Computed values

Compound & Symmetry & System & Theory & Remark & Result & experimental value \\
\hline
MgZr2Pd9 & P4/mmm & neutral Zr-on-Pd antisite (site 3 of 4), 24-atom cell, from the pure elements & DFT-r2SCAN & - & formation energy E$_{f}$ 1.83 eV & - \\
tetragonal TaRh$_{2}$Ni & P4/mmm & neutral antisite Rh on the Ni sublattice, 32-atom cell, from the pure elements & optPBE-vdW & doubtful: it includes the strain energy of another functional's geometry & formation energy E$_{f}$ -0.05 eV & - \\
triclinic LaNiCu$_{2}$ & P-1 & (001) face, 18.0 Å film & AM05 & - & density of electronic states g(E) within roughly 0.2 eV on either side of the Fermi level 0.627 states/eV per atom & - \\
orthorhombic VMo & Pmmn & (010) face, 13.0 Å film & DFT-HSE06 & - & calculated E$_{gap}$ 0.00 eV & - \\
orthorhombic Sn$_{2}$InSbTe$_{5}$ & Cmc2$_{1}$ & nanosheet, 1 layer & rVV10 & - & cleavage energy E$_{cl}$ 0.65 J/m² & - \\
tetragonal CsRu$_{2}$As$_{2}$ & I4/mmm & (101) face, 15.5 Å film & DFT-PBEsol & - & work function φ 3.97 eV & - \\
tetragonal Nb$_{4}$N$_{5}$ & I4/m & S incorporated on the N sublattice (4-fold site), 1 in 20 & DFT-r2SCAN & - & substitution energy E$_{sub}$ 1.77 eV & - \\
CuNb2Sb3 & P-4m2 & - & DFT-HSE06 & - & density of electronic states g(E) within roughly 0.4 eV on either side of the Fermi level 0.425 states/eV per atom & - \\
NbSn3S7Se & P3m1 & Bi substituting for Sn (site 3 of 3), 1 in 9 & PET-OMAD-S (machine-learned potential) & doubtful: it includes the strain energy of another functional's geometry & substitution energy E$_{sub}$ 1.38 eV & - \\
orthorhombic SrLaSi$_{3}$ & Cmcm & (100) face, 9.0 Å film & DFT-PBEsol & doubtful & density of electronic states g(E) within roughly 0.2 eV on either side of the Fermi level 0.771 states/eV per atom & - \\
orthorhombic BaIn$_{2}$Te$_{4}$ & Cccm & Sb incorporated on the Te sublattice (site 1 of 2), 1 in 16 & DFT-HSE06 & - & calculated maximum gap around the Fermi energy 0.877 eV; calculated energy separation between the highest filled and lowest empty states 0.877 eV; total spin magnetic moment of the cell 1 μ_B; largest atomic spin magnetic moment 0.422 μ_B & - \\
cubic YbTl$_{3}$ & Pm-3m & (111) face, 8.2 Å film & DFT-HSE06 & - & work function φ 3.55 eV & - \\
monoclinic YHOSe & P2$_{1}$/m & (100) face, 10.3 Å film & DFT-PBEsol & - & EA 3.07 eV & - \\
cubic WMn$_{2}$Si & Fm-3m & (110) face, 4.1 Å film & PBEsol+DMFT & - & maximum dynamically screened moment of a d shell in the paramagnetic state 0.945 μ_B; maximum short-time (τ = 0) d-shell moment 2.164 μ_B; quasiparticle mass enhancement 1/Z 1.975 & - \\
monoclinic Ca$_{4}$Mg$_{2}$CoRh$_{3}$ & C2 & - & DFT-PBEsol & - & density 4.614 g cm⁻³; avg. NN distance r$_{NN}$ 2.724 angstrom; unit cell dimension a 9.668 angstrom; lattice parameter b 5.619 angstrom; unit-cell edge length c 8.510 angstrom; β (conventional cell) 116.2 degrees & - \\
tetragonal Au$_{4}$Ag$_{5}$ & I4/mmm & - & PET-OMat-S (machine-learned potential) & - & E$_{f}$ -0.06 eV atom⁻¹ & - \\
hP12-WB2 & P63/mmc & Au substituting for W, 1 in 16 & N12 & doubtful: it includes the strain energy of another functional's geometry & substitution energy E$_{sub}$ 3.89 eV & - \\
monoclinic CaPtGe & P2$_{1}$/c & Al incorporated on the Ge sublattice, 12.5% Al & DFT-r2SCAN & doubtful: the average over energy may be far from the value at the Fermi level itself, and can even change the other way & density of electronic states g(E) within roughly 0.4 eV on either side of the Fermi level 0.263 states/eV per atom & - \\
orthorhombic ZnSe & Pmmn & (100) face, 6.0 Å film & DFT-HSE06 & - & surface formation energy 0.35 J/m² & ZnSe (F-43m): surface energy = 0.6 J/m² ((110) face, fracture energy, fracture experiments) \\
monoclinic Cd$_{3}$HgSe$_{2}$Te$_{2}$ & Pm & neutral missing Te atom (next to 3 Cd and 1 Hg), 32-atom cell, from the pure elements & DFT-PBEsol & - & formation energy E$_{f}$ 1.75 eV & - \\
ordered Al$_{0.5}$Ga$_{0.5}$Te$_{0.25}$Se$_{0.25}$S$_{0.5}$ & #8 & - & PBEsol+D3(BJ) & doubtful: it includes the strain energy of another functional's geometry & ΔE$_{mix}$ vs. Cm Ga$_{4}$TeSeS$_{2}$ and Cm Al$_{4}$TeSeS$_{2}$ -10.50 meV/atom & - \\
monoclinic Al$_{5}$P$_{3}$As$_{2}$ & C2 & (100) face, 17.6 Å film & DFT-r2SCAN & - & avg. NN distance r$_{NN}$ 2.376 angstrom; vertical distance between the film's topmost and bottommost nuclei 16.96 angstrom; shortest interatomic distance 2.315 angstrom & - \\
trigonal Ca$_{3}$AuIn$_{3}$Ge$_{2}$ & P31m & neutral B in an interstitial position, 27-atom cell & DFT-r2SCAN & - & greatest distance moved by any host atom 0.318 angstrom & - \\
InAlCl$_{6}$ & - & S incorporated on the Cl sublattice in a sheet, 1 in 24 & r²SCAN+D3(BJ)-ATM & - & total spin magnetic moment of the cell 1 μ_B; largest atomic spin magnetic moment 0.669 μ_B & - \\